Calculations on lone palladium adatom on suspended monolayer 1H-MoSe2 with a molybdenum monovacancy (transition-state structure for through-plane migration across the sheet) with r2SCAN+rVV10 yield an energy penalty for distorting the sheet of 0.27 eV.

With r2SCAN+rVV10, we obtain for a free-standing h-BN monolayer with one N vacancy and one Ne atom on its surface (permeation TS, relaxed defect asymmetric about the sheet plane, one side designated upper) a ΔE_def of the membrane of 2.52 eV and a total magnetic moment of 1 μB.

With r2SCAN+rVV10, we obtain for one gold atom on an unsupported 1H-MoS2 monolayer with two neighbouring sulfur vacancies on the upper side (transition-state structure for through-plane migration across the sheet) an energy penalty for distorting the sheet of 5.42 eV.

With r2SCAN+rVV10, we obtain for Sn/1H-MoSe2 monolayer with one upper-face Se monovacancy (one Sn atom, no substrate) (transition-state structure for through-plane migration across the sheet) an energy penalty for distorting the sheet of 7.09 eV.

With r2SCAN+rVV10, we obtain for Zn/1H-WS2 monolayer with one upper-face S monovacancy (one Zn atom, no substrate) (transition-state structure for through-plane migration across the sheet) an energy penalty for distorting the sheet of 6.91 eV.

Calculations on one In atom on substrate-free monolayer 1H-TaS2 with an isolated O_S point defect in the top S sublayer (transition-state structure for through-plane migration across the sheet) with rev-vdW-DF2 yield an energy penalty for distorting the sheet of 5.93 eV.

Calculations on lone Co atom on a one-layer-thick, defect-free h-BN membrane without a substrate (transition-state structure for through-plane migration across the sheet) with r2SCAN+rVV10 yield an energy penalty for distorting the sheet of 10.28 eV.

Calculations on one Cu atom on free-standing monolayer 1T-PtSe2 with two Se vacancies, one in each face and as close as they can be (at the transition state for passing through) with r2SCAN+rVV10 yield an energy penalty for distorting the sheet of 0.75 eV.

Calculations on one Na atom on free-standing monolayer 1T-SnS2 with two S vacancies, one in each face and as close as they can be (at the transition state for passing through) with r2SCAN+rVV10 yield an energy penalty for distorting the sheet of 1.70 eV.

With r2SCAN+rVV10, we obtain for one Sr adatom on unsupported graphene with a four-atom hole (a C and its three first neighbours) whose 6 dangling bonds are each passivated by one H (transition-state structure for through-plane migration across the sheet) an energy penalty for distorting the sheet of 1.21 eV.

With r2SCAN+rVV10, we obtain for single zinc adatom on a suspended hexagonal SiO2 bilayer without defects (transition-state structure for through-plane migration across the sheet) an energy penalty for distorting the sheet of 0.14 eV.

With rev-vdW-DF2, we obtain for one Pd atom on a perfect, vacancy-free 1H-NbS2 ML sheet (freestanding) (transition-state structure for through-plane migration across the sheet) an energy penalty for distorting the sheet of 4.57 eV.

Calculations on Ca/1H-TaS2 monolayer with one upper-face S monovacancy (one Ca atom, no substrate) (transition-state structure for through-plane migration across the sheet) with rev-vdW-DF2 yield an energy penalty for distorting the sheet of 5.10 eV.

Calculations on single Sc atom on freestanding 1H-phase NbS2 monolayer with two S vacancies on opposite faces at nearest sites (transition-state structure for through-plane migration across the sheet) with rev-vdW-DF2 yield an energy penalty for distorting the sheet of 3.90 eV.

With r2SCAN+rVV10, we obtain for one Fe atom on free-standing monolayer 1H-MoS2 with two neighbouring S vacancies in the upper face (at the transition state for passing through) an energy penalty for distorting the sheet of 3.59 eV.

With r2SCAN+rVV10, we obtain for an isolated Al adatom on free-standing 1H-phase monolayer MoS2 with one S vacancy in the top surface, strained biaxially by +2% (tensile) (transition-state structure for through-plane migration across the sheet) an energy penalty for distorting the sheet of 5.34 eV.

Calculations on single Ag atom on Se-deficient freestanding monolayer InSe, one Se atom removed from the top surface (transition-state structure for through-plane migration across the sheet) with r2SCAN+rVV10 yield an energy penalty for distorting the sheet of 1.48 eV.

Calculations on one Ar atom on free-standing pristine hexagonal bilayer SiO2 (at the transition state for passing through) with r2SCAN+rVV10 yield a ΔE_def of the membrane of 0.17 eV and a total magnetic moment of 0.00 μB.

Calculations on unsupported defect-free monolayer hexagonal BN carrying a single boron atom (saddle-point configuration for penetration) with r2SCAN+rVV10 (remark: bonds of the sheet break open; changing places with one of the sheet's atoms may be far easier) yield a ΔE_def of the membrane of 8.76 eV and a total magnetic moment of 1 μB.

With rev-vdW-DF2, we obtain for one K atom on free-standing monolayer 1H-NbS2 with one S vacancy in the upper face (at the transition state for passing through) an energy penalty for distorting the sheet of 4.62 eV.

Calculations on lone nickel atom on a free-standing one-layer h-BN membrane with a 21.8° pentagon/heptagon tilt grain boundary of the N-N bonded type (transition-state structure for through-plane migration across the sheet) with r2SCAN+rVV10 yield an energy penalty for distorting the sheet of 6.55 eV.

With r2SCAN+rVV10, we obtain for one Pd atom on free-standing pristine monolayer 1H-MoS2, at 6% biaxial tension (at the transition state for passing through) an energy penalty for distorting the sheet of 4.46 eV.

Calculations on one Mn atom on free-standing monolayer h-BN with a single N vacancy (at the transition state for passing through) with r2SCAN+rVV10 (remark: the top is a crossing of two electronic states) yield an energy penalty for distorting the sheet of 5.00 eV.

With r2SCAN+rVV10, we obtain for one Hf atom on free-standing monolayer 1H-WSe2 with one Se vacancy in the upper face (at the transition state for passing through) an energy penalty for distorting the sheet of 1.82 eV.